Calculated properties

| Crystal | Space group | Case | Theory | Remark | Result |
|---|---|---|---|---|---|
| Ag5Al | Cmmm | - | DFT (PBEsol) | - | D(E) averaged from about 0.4 eV below to about 0.4 eV above E_F 0.299 states/eV per atom |
| Ga4Al4N7P | Pm | germanium at the aluminum position (site 1 of 4), 1/8 substitution | DFT-LDA | doubtful: it includes the strain energy of another functional's geometry | substitution energy 3.27 eV |
| BaGaAl(11-20) | P-6m2 | film thickness 8.9 Å | DFT (PBEsol) | - | surface energy γ 0.90 J m⁻² |
| cubic perovskite BaFeO3 | - | indium at the iron position, 1/8 substitution | DFT (PBEsol) | - | substitution energy -0.11 eV |
| YZrZn2 | - | (110) film, thickness ≈ 7 Å, indices referred to the ordered cell | vdW-DF3-opt1 | - | work function 3.80 eV |
| PdAu2In(100) | I-4m2 | film thickness 10.3 Å | hybrid DFT (HSE06) | - | work function 4.57 eV |
| CaLa2InO | P4/mmm | neutral vacancy on the oxygen sublattice, simulation box of 30 atoms | DFT (PBEsol) | - | D(E) averaged from about 0.4 eV below to about 0.4 eV above E_F 0.688 states/eV per atom |
| ordered YTe0.5Se0.5(110) | P4mm | film thickness 5.8 Å | LDA+SOC | - | surface energy γ 0.47 J m⁻² |
| TaIrSi | Pnma | bismuth at the iridium position, 1/8 substitution | r2SCAN+SOC | - | substitution energy 7.51 eV |
| Ta4Ru5Zn | P4/mmm | - | hybrid DFT (HSE06) | - | calculated electronic band gap 0.00 eV |
| Mg14ZrNi | P-6m2 | neutral vacancy on the magnesium sublattice (next to 10 Mg and 2 Zr), simulation box of 32 atoms | optB88-vdW | - | D(E) averaged from about 0.4 eV below to about 0.4 eV above E_F 0.538 states/eV per atom |
| Sr2Pt4NiSi3 | P-4m2 | neutral vacancy on the silicon sublattice (5-fold site), 30-atom simulation cell, with respect to the elemental phases | OFR2 | doubtful: it includes the strain energy of another functional's geometry | defect formation energy 1.94 eV |
| Cu3Au-type TiIr3(111) | - | film thickness 4.4 Å | r2SCAN+rVV10 | - | work function 4.87 eV |
| Rb2CdSnCl6 | R-3 | Ca substituting for Rb, 1 in 8 | DFT (r2SCAN) | doubtful | substitution energy -0.04 eV |
| Sc2PBi | R3m | - | PET-OMAD-S (machine-learned potential) | - | heat of formation -1.11 eV per atom |
| Ti3InN | Pm-3m | Sn substituting for Ti, 16.7% Sn | DFT (PBEsol) | - | calculated electronic gap between occupied and empty levels 0.000 eV |